Simulation summary

Task: estimate the PBEsol result for a perovskite cell of 8 SrZrO3 units with 4 of its zirconium atoms replaced by hafnium (1 SQS cell, unstressed, sp. gr. P-1, apc ≤ bpc ≤ cpc, monodomain, 0 K, const. strain) (remark: not checked against measurements).
Answer: effective k value along a over ±1 MV/cm 35.2, polarization change ΔP along a under an applied field of 1 MV/cm 3.03 μC cm⁻² and stored energy density ∫E dP from 0 to 1 MV/cm along a 1.51 J/cm³

Q: What does PBEsol give for a perovskite cell of 8 SrZrO3 units with 1 of its strontium atoms replaced by magnesium (σ = 0, Pm, pseudocubic a ≤ b ≤ c, monodomain, 0 K, clamped (fixed-strain) response) (remark: not checked against measurements; the cell is polar, so this may be a frozen ferroelectric's response)?
A: The differential permittivity along b averaged over fields from −1 to +1 MV/cm is 33.8, the P(1 MV/cm) − P(0) along b is 2.91 μC cm⁻² and the energy-storage density W at E = 1 MV/cm (E ∥ b) is 1.45 J/cm³.

Q: What does PBEsol give for an anatase cell of 16 TiO2 units with 1 Bi and 1 Ta occupying Ti positions (energetically most favorable arrangement found, stress-free cell (P1), referred to ideal anatase axes with a ≤ b, mechanically clamped single-domain response at 0 K) (remark: the same calculation in r2SCAN+rVV10 missed its lab check; the cell is polar, so this may be a frozen ferroelectric's response)?
A: The differential permittivity along b averaged over fields from −1 to +1 MV/cm is 63.1, the ΔPb at 1 MV/cm (stiffer polarity) is 5.19 μC cm⁻², the charged energy density for a b-axis field of 1 MV/cm with the dielectrically stiffer polarity is 2.57 J/cm³, the change in polarization on applying 1 MV/cm along the softer of the ±b directions is 5.81 μC cm⁻² and the Wst (1 MV/cm, E ∥ b, softer sense) is 3.07 J/cm³.

Task: estimate the r2SCAN+rVV10 with PBEsol's Born charges and ε∞ result for Mg-substituted SrZrO3 perovskite (1 Mg replacing Zr, 1 O vacancy, 8-f.u. cell) (lowest-energy configuration found, zero stress, space group P1, pseudocubic axes a ≤ b ≤ c, single-domain response at 0 K and constant strain) (remark: not checked against measurements).
Answer: effective k value along a over ±1 MV/cm 32.3, change in a-axis polarization from 0 to 1 MV/cm for the field polarity with the smaller response 2.76 μC cm⁻², energy storage density (ESD) at 1 MV/cm in the stiffer of the ±a directions 1.37 J/cm³, electric-field-induced polarisation at 1 MV/cm along the softer of the ±a directions 2.78 μC cm⁻² and energy storage density (ESD) at 1 MV/cm in the softer of the ±a directions 1.38 J/cm³

Q: What does PBEsol give for perovskite SrTiO3 with 4 Ba for Sr in 8 formula units (one quasi-random cell, (111) film clamped to the lattice of SrRuO3, space group Cc, pseudocubic axes a ≤ b ≤ c, single domain at 0 K and fixed strain) (remark: the same calculation in r2SCAN+rVV10 missed its lab check; for one orientation of the dopants; seems to include a switch that may be irreversible; the cell is polar, so this may be a frozen ferroelectric's response; omits the quantum motion that keeps real SrTiO3 non-polar)?
A: The out-of-plane εr between E = −1 and +1 MV/cm is 368, the P_ind normal to the film (E = 1 MV/cm, stiffer sense) is 6.24 μC cm⁻² and the electrostatic energy density stored at 1 MV/cm in the dielectrically stiffer direction along the film normal is 2.91 J/cm³.

Q: What does r2SCAN+rVV10 with PBEsol's Born charges and ε∞ give for the 8-formula-unit SrTiO3 perovskite supercell with 1 Na substituted for Sr and 1 Nb for Ti (single SQS realization, stress-free, space group Cm, pseudocubic a ≤ b ≤ c, single-domain, 0 K, fixed-strain (clamped) response) (remark: this method missed its lab check; seems to include a switch that may be irreversible; the cell is polar, so this may be a frozen ferroelectric's response; omits the quantum motion that keeps real SrTiO3 non-polar)?
A: The ΔD/(ε0 ΔE) along c between E = ±1 MV/cm is 228, the induced polarization at 1 MV/cm in the stiffer direction along the c axis is 8.83 μC cm⁻² and the energy-storage density W at E = 1 MV/cm (E ∥ c, stiffer polarity) is 3.80 J/cm³.

Q: What does LDA give for perovskite LaLuO3 ((110) film at -2% biaxial strain, space group Pnma, pseudocubic axes a ≤ b, single domain at 0 K and fixed strain) (remark: not checked against measurements)?
A: The out-of-plane εr between E = −1 and +1 MV/cm is 24.7, the induced polarization along the film normal at E = 1 MV/cm is 2.10 μC cm⁻² and the ESD (1 MV/cm, field normal to film) is 1.04 J/cm³.

Q: What does PBEsol give for (Y + V)-doped rutile TiO2 (16-f.u. cell, Ti sites substituted with 1 Y and 1 V) (most stable arrangement identified, unstressed, Cm (No. 8), ideal rutile frame with a ≤ b, mechanically clamped monodomain at 0 K) (remark: the same calculation in r2SCAN+rVV10 missed its lab check; the rutile cell can't hold a distortion that may lower it; the cell is polar, so this may be a frozen ferroelectric's response; its symmetry isn't settled; undoped rutile TiO2 comes out much too soft)?
A: The ΔD/(ε0 ΔE) along c between E = ±1 MV/cm is 305, the induced polarization at 1 MV/cm in the stiffer direction along the c axis is 21.91 μC cm⁻², the energy-storage density W at E = 1 MV/cm (E ∥ c, stiffer polarity) is 10.03 J/cm³, the induced dipole moment per unit volume at 1 MV/cm along +c or −c, whichever is dielectrically softer is 31.87 μC cm⁻² and the stored energy density at 1 MV/cm along c (softer field polarity) is 15.54 J/cm³.

Q: What does LDA give for a rutile TiO2 supercell (16 formula units) containing 1 interstitial Li plus 1 In substituting for Ti (most stable configuration found, fully relaxed cell, P1 symmetry, parent rutile axes a ≤ b, monodomain response at 0 K and fixed strain) (remark: the same calculation in r2SCAN+rVV10 missed its lab check; the rutile cell can't hold a distortion that may lower it; undoped rutile TiO2 comes out much too soft)?
A: The ΔD/(ε0 ΔE) along c between E = ±1 MV/cm is 170, the induced polarization at 1 MV/cm in the stiffer direction along the c axis is 13.96 μC cm⁻², the energy-storage density W at E = 1 MV/cm (E ∥ c, stiffer polarity) is 6.74 J/cm³, the induced dipole moment per unit volume at 1 MV/cm along +c or −c, whichever is dielectrically softer is 16.00 μC cm⁻² and the stored energy density at 1 MV/cm along c (softer field polarity) is 8.05 J/cm³.

Q: What does r2SCAN+rVV10 with PBEsol's Born charges and ε∞ give for SrO:Be (rock salt, 2 Be_Sr in 16 f.u.) (1 SQS cell, unstressed, sp. gr. P-1, apc ≤ bpc ≤ cpc, monodomain, 0 K, const. strain) (remark: not checked against measurements)?
A: The ΔD/(ε0 ΔE) along c between E = ±1 MV/cm is 14.6, the induced polarisation along the c axis at 1 MV/cm is 1.20 μC cm⁻² and the energy storage density at 1 MV/cm along c is 0.60 J/cm³.

Q: What does LDA give for rock-salt MgO with 1 Ti for Mg and 2 Li for Mg in 16 formula units (lowest arrangement found, stress-free, space group I4/mmm, pseudocubic axes a ≤ b ≤ c, single domain at 0 K and fixed strain) (remark: not checked against measurements; r2SCAN+rVV10 misses the rise in permittivity seen in real (Be,Mg)O films)?
A: The ΔD/(ε0 ΔE) along c between E = ±1 MV/cm is 12.8, the induced polarisation along the c axis at 1 MV/cm is 1.05 μC cm⁻² and the energy storage density at 1 MV/cm along c is 0.52 J/cm³.

Q: What does PBEsol give for perovskite SrZrO3:In,Ta (1 In_Zr + 1 Ta_Zr per 8 f.u.) (lowest-energy ordering found, stress-free, P-1 symmetry, pseudocubic a ≤ b ≤ c, single-domain clamped crystal at 0 K) (remark: not checked against measurements)?
A: The effective k value along a over ±1 MV/cm is 41.1, the polarization change ΔP along a under an applied field of 1 MV/cm is 3.55 μC cm⁻² and the stored energy density ∫E dP from 0 to 1 MV/cm along a is 1.79 J/cm³.

Q: What does PBEsol give for a perovskite cell of 8 KTaO3 units with 2 of its tantalum atoms replaced by niobium (single SQS realization, stress-free, space group Cm, pseudocubic a ≤ b ≤ c, single-domain, 0 K, fixed-strain (clamped) response) (remark: the same calculation in r2SCAN+rVV10 missed its lab check; functionals disagree on how polar it is; seems to include a switch that may be irreversible; the cell is polar, so this may be a frozen ferroelectric's response; the soft mode is very sensitive to the pseudopotentials)?
A: The differential permittivity along b averaged over fields from −1 to +1 MV/cm is 191, the ΔPb at 1 MV/cm (stiffer polarity) is 9.30 μC cm⁻², the charged energy density for a b-axis field of 1 MV/cm with the dielectrically stiffer polarity is 3.68 J/cm³, the change in polarization on applying 1 MV/cm along the softer of the ±b directions is 24.43 μC cm⁻² and the Wst (1 MV/cm, E ∥ b, softer sense) is 3.54 J/cm³.

Q: What does PBEsol give for rutile TiO2 with 4 P for Ti and 1 Ti vacancy in 12 formula units (lowest arrangement found, stress-free, space group C2, the ideal rutile cell's axes a ≤ b, single domain at 0 K and fixed strain) (remark: the same calculation in r2SCAN+rVV10 missed its lab check; the rutile cell is partly reconstructed; undoped rutile TiO2 comes out much too soft)?
A: The ΔD/(ε0 ΔE) along c between E = ±1 MV/cm is 23.2, the induced polarisation along the c axis at 1 MV/cm is 1.97 μC cm⁻² and the energy storage density at 1 MV/cm along c is 0.98 J/cm³.

Task: estimate the r2SCAN+rVV10 with PBEsol's Born charges and ε∞ result for the 8-formula-unit BaTiO3 perovskite supercell with 2 La substituted for Ba and 2 Sc for Ti (single SQS realization, stress-free, space group Cm, pseudocubic a ≤ b ≤ c, single-domain, 0 K, fixed-strain (clamped) response) (remark: this method missed its lab check; the cell is polar, so this may be a frozen ferroelectric's response).
Answer: ΔD/(ε0 ΔE) along c between E = ±1 MV/cm 75.1, induced polarization at 1 MV/cm in the stiffer direction along the c axis 4.80 μC cm⁻², energy-storage density W at E = 1 MV/cm (E ∥ c, stiffer polarity) 2.31 J/cm³, induced dipole moment per unit volume at 1 MV/cm along +c or −c, whichever is dielectrically softer 8.33 μC cm⁻² and stored energy density at 1 MV/cm along c (softer field polarity) 4.94 J/cm³

Q: What does r2SCAN+rVV10 with PBEsol's Born charges and ε∞ give for the 8-formula-unit SrZrO3 perovskite supercell with 1 Y substituted for Zr and 1 F for O (lowest-energy configuration found, zero stress, space group P1, pseudocubic axes a ≤ b ≤ c, single-domain response at 0 K and constant strain) (remark: not checked against measurements; the cell is polar, so this may be a frozen ferroelectric's response)?
A: The effective k value along a over ±1 MV/cm is 35.6, the change in a-axis polarization from 0 to 1 MV/cm for the field polarity with the smaller response is 3.06 μC cm⁻², the energy storage density (ESD) at 1 MV/cm in the stiffer of the ±a directions is 1.53 J/cm³, the electric-field-induced polarisation at 1 MV/cm along the softer of the ±a directions is 3.08 μC cm⁻² and the energy storage density (ESD) at 1 MV/cm in the softer of the ±a directions is 1.53 J/cm³.

Task: estimate the LDA result for perovskite BaZrO3 with 1 Ta for Zr and 1 N for O in 8 formula units (lowest arrangement found, stress-free, space group P4, pseudocubic axes a ≤ b ≤ c, single domain at 0 K and fixed strain) (remark: not checked against measurements).
Answer: differential permittivity along b averaged over fields from −1 to +1 MV/cm 54.3, P(1 MV/cm) − P(0) along b 4.72 μC cm⁻² and energy-storage density W at E = 1 MV/cm (E ∥ b) 2.34 J/cm³

Task: estimate the r2SCAN+rVV10 with PBEsol's Born charges and ε∞ result for perovskite KTaO3 with 1 Nb for Ta in 8 formula units (stress-free, space group R3m, pseudocubic axes a ≤ b ≤ c, single domain at 0 K and fixed strain) (remark: this method missed its lab check; functionals disagree on whether it's polar; the soft mode is very sensitive to the pseudopotentials; seems to include a switch that may be irreversible; the cell is polar, so this may be a frozen ferroelectric's response).
Answer: ΔD/(ε0 ΔE) along c between E = ±1 MV/cm 166, induced polarization at 1 MV/cm in the stiffer direction along the c axis 10.68 μC cm⁻², energy-storage density W at E = 1 MV/cm (E ∥ c, stiffer polarity) 4.24 J/cm³, induced dipole moment per unit volume at 1 MV/cm along +c or −c, whichever is dielectrically softer 18.57 μC cm⁻² and stored energy density at 1 MV/cm along c (softer field polarity) 3.96 J/cm³

Q: What does r2SCAN+rVV10 with PBEsol's Born charges and ε∞ give for anatase TiO2 with 1 Sc for Ti and 1 P for Ti in 16 formula units (lowest arrangement found, stress-free, space group P1, the ideal anatase cell's axes a ≤ b, single domain at 0 K and fixed strain) (remark: this method missed its lab check; the cell is polar, so this may be a frozen ferroelectric's response)?
A: The differential permittivity along b averaged over fields from −1 to +1 MV/cm is 61.7, the ΔPb at 1 MV/cm (stiffer polarity) is 5.31 μC cm⁻², the charged energy density for a b-axis field of 1 MV/cm with the dielectrically stiffer polarity is 2.50 J/cm³, the change in polarization on applying 1 MV/cm along the softer of the ±b directions is 5.44 μC cm⁻² and the Wst (1 MV/cm, E ∥ b, softer sense) is 2.56 J/cm³.

Q: What does r2SCAN+rVV10 with PBEsol's Born charges and ε∞ give for perovskite CaTiO3:La,Na (1 La_Ca + 1 Na_Ca per 8 f.u.) (most stable configuration found, fully relaxed, Pm symmetry, pseudocubic a ≤ b ≤ c, clamped single-domain values at 0 K) (remark: this method missed its lab check; the perovskite cell's tilts and polarity may come from its cation order; the cell is polar, so this may be a frozen ferroelectric's response; r2SCAN+rVV10 overestimates undoped CaTiO3's permittivity)?
A: The effective k value along a over ±1 MV/cm is 160, the polarization change ΔP along a under an applied field of 1 MV/cm is 14.12 μC cm⁻² and the stored energy density ∫E dP from 0 to 1 MV/cm along a is 5.44 J/cm³.

Q: What does r2SCAN+rVV10 with PBEsol's Born charges and ε∞ give for the RP-type layered perovskite Sr4Zr3O10 ((001) layer, -2% equibiaxial strain, P21/c monodomain, Ruddlesden-Popper aristotype axes a ≤ b, constant-strain conditions at 0 K) (remark: not checked against measurements; the Ruddlesden-Popper cell can't hold tilts that may lower it)?
A: The out-of-plane εr between E = −1 and +1 MV/cm is 22.7, the induced polarization along the film normal at E = 1 MV/cm is 1.92 μC cm⁻² and the ESD (1 MV/cm, field normal to film) is 0.96 J/cm³.